First-principles data

ordered Ta0.2Nb0.8N (space group Cm), -1.5% (001) biaxial strain; PET-MAD-S 1.6 (machine-learned potential); average volume per atom: 11 Å³/atom